{"formula": "WC-type NbN", "sg": "P-6m2", "case": "+1% biaxial strain in the (0001) plane", "xc": "PET-MAD-S 1.6 (machine-learned potential)", "E_strained − E_unstrained [meV atom⁻¹]": 3.963, "mean biaxial stress (tension positive) [GPa]": 5.794}
{"formula": "Sn3SiC4", "sg": "P-43m", "case": "(001) in-plane biaxial strain of -1.2%", "xc": "DFT-PBE", "E_strained − E_unstrained [meV atom⁻¹]": 3.382, "mean biaxial stress (tension positive) [GPa]": -3.111}
{"formula": "CrW3C2N2", "sg": "Fmm2", "case": "-1.2% biaxial strain in the (001) plane", "xc": "SevenNet-0 (machine-learned potential)", "E_strained − E_unstrained [meV atom⁻¹]": 4.816, "mean biaxial stress (tension positive) [GPa]": -6.498}
{"formula": "Ga7PAs6", "sg": "R3m", "case": "(0001) in-plane biaxial strain of -1.2%", "xc": "PET-MAD-S 1.6 (machine-learned potential)", "E_strained − E_unstrained [meV atom⁻¹]": 3.243, "mean biaxial stress (tension positive) [GPa]": -1.935}
{"formula": "AlGaN2", "sg": "Cm", "case": "(010) in-plane biaxial strain of +2%", "xc": "CHGNet 0.3.0 (machine-learned potential)", "E_strained − E_unstrained [meV atom⁻¹]": 8.124, "mean biaxial stress (tension positive) [GPa]": 5.743}
{"formula": "Sc2YN3", "sg": "P-3m1", "case": "under uniaxial strain of +1.6% in the [1-100] direction", "xc": "DFT-PBEsol", "E_strained − E_unstrained [meV atom⁻¹]": 3.120, "longitudinal stress in uniaxial tension (+) or compression (−) [GPa]": 5.281}
{"formula": "Zn2HgCdS4", "sg": "Cm", "case": "-3.6% (010) biaxial strain, out-of-plane dimension fixed", "xc": "PET-OMat-S+D3(BJ) (machine-learned potential)", "E_strained − E_unstrained [meV atom⁻¹]": 29.44, "mean biaxial stress (tension positive) [GPa]": -6.242}
{"formula": "AlNaCs2Cl6", "sg": "Fm-3m", "case": "(001) in-plane biaxial strain of -3%", "xc": "PBE+D3(BJ)", "E_strained − E_unstrained [meV atom⁻¹]": 9.014, "mean biaxial stress (tension positive) [GPa]": -1.800}
{"formula": "layered perovskite Ti3La2Li2O10", "case": "(110) in-plane biaxial strain of +1%", "xc": "PET-OMat-S (machine-learned potential)", "E_strained − E_unstrained [meV atom⁻¹]": 1.695, "mean biaxial stress (tension positive) [GPa]": 2.255}
{"formula": "Ti2ZrBa3O9", "sg": "P4mm", "case": "(001) in-plane biaxial strain of +2%", "xc": "SCAN", "E_strained − E_unstrained [meV atom⁻¹]": 10.16, "mean biaxial stress (tension positive) [GPa]": 6.311}
{"formula": "NbTaLi2O6", "sg": "R-3", "case": "under uniaxial strain of +2% in the [1-100] direction", "xc": "DFT-PBEsol", "E_strained − E_unstrained [meV atom⁻¹]": 2.639, "longitudinal stress in uniaxial tension (+) or compression (−) [GPa]": 4.279}
{"formula": "InScN2", "sg": "P4/mmm", "case": "under uniaxial strain of +1.5% in the [001] direction, other dimensions fixed", "xc": "PET-OMat-S+D3(BJ) (machine-learned potential)", "E_strained − E_unstrained [meV atom⁻¹]": 2.346, "longitudinal stress in uniaxial tension (+) or compression (−) [GPa]": 4.096}
{"formula": "CuAu-ordered Ga2PAs", "sg": "P-4m2", "case": "+0.8% biaxial strain in the (001) plane", "xc": "MACE-MPA-0 (machine-learned potential)", "E_strained − E_unstrained [meV atom⁻¹]": 1.053, "mean biaxial stress (tension positive) [GPa]": 0.939}
{"formula": "Sn5S3Se7", "sg": "P3m1", "case": "-1.5% biaxial strain in the (0001) plane", "xc": "r2SCAN+D3(BJ)", "E_strained − E_unstrained [meV atom⁻¹]": 5.277, "mean biaxial stress (tension positive) [GPa]": -2.239}
{"formula": "GaInO3", "sg": "R32", "case": "(0001) in-plane biaxial strain of +1.2%", "xc": "RPBE", "E_strained − E_unstrained [meV atom⁻¹]": 3.518, "mean biaxial stress (tension positive) [GPa]": 3.795}
{"formula": "Mo4Ta3Ti", "sg": "Cmm2", "case": "(010) in-plane biaxial strain of -0.5%", "xc": "PET-OMat-S (machine-learned potential)", "E_strained − E_unstrained [meV atom⁻¹]": 0.664, "mean biaxial stress (tension positive) [GPa]": -1.329}